First-principles data

At the r2SCAN level, an O vacancy holding one H in amorphous In-Zn oxide (In:Zn = 1:5) (remark: a learned potential made the glass; not checked against measurements) shows a standard deviation over sites of the lowest single-hop barrier (charge +1, H moves among the metals) of 0.59 eV.
According to HSE06, H interstitial in amorphous In-Ga-Zn-O (In:Ga:Zn = 1:1:4) (remark: a learned potential made the glass; not checked against measurements; only 11 of 24 sites gave a value; in r2SCAN it would probably ionise first at some sites; a larger cell would probably lower r2SCAN's barrier at most sites) has a standard deviation over sites of the lowest single-hop barrier (charge -1, from H on metal to a hydroxyl) of 0.23 eV.
At the DD-PBE0 level, V_O defect in amorphous InGaZnO$_{4}$ with a low density of 4.75 g/cm³ (remark: a learned potential made the glass; not checked against measurements) shows a standard deviation over sites of the lowest single-hop barrier (charge +2, the vacancy moves) of 0.36 eV.
According to HSE06, H interstitial in amorphous In-Ga-Zn-O (In:Ga:Zn = 3:2:1) (remark: a learned potential made the glass; not checked against measurements; only 14 of 32 sites gave a value; in r2SCAN it would probably ionise first at some sites; a larger cell would probably lower r2SCAN's barrier at some sites) has a standard deviation over sites of the lowest single-hop barrier (charge -1, from H on metal to a hydroxyl) of 0.28 eV.
According to HSE06, interstitial hydrogen in amorphous indium zinc oxide (In:Zn = 1:2) (remark: a learned potential made the glass; not checked against measurements) has a standard deviation over sites of the lowest single-hop barrier (charge +1, the proton moves to another O) of 0.25 eV.
According to HISS, two H trapped at one O vacancy in amorphous In–Ga–O with an In:Ga cation ratio of 2:1 (remark: a learned potential made the glass; not checked against measurements; only 4 of 8 sites gave a value; in r2SCAN it would probably ionise first at some sites) has a standard deviation over sites of the lowest single-hop barrier (charge 0, from two H on metals to one H on metal and a hydroxyl) of 0.42 eV.
According to HSE06 (relaxed in HSE06), H interstitial in amorphous In-Ga-Zn-O (In:Ga:Zn = 10:1:1) (remark: a learned potential made the glass; not checked against measurements; in r2SCAN it would probably ionise first at some sites) has a standard deviation over sites of the lowest single-hop barrier (charge -1, H moves among the metals) of 0.42 eV.
At the r2SCAN level, two H trapped at one O vacancy in amorphous In–Ga–O with an In:Ga cation ratio of 3:1 (remark: a learned potential made the glass; not checked against measurements; in r2SCAN it would probably ionise first at some sites) shows a standard deviation over sites of the lowest single-hop barrier (charge 0, H moves among the metals) of 0.27 eV.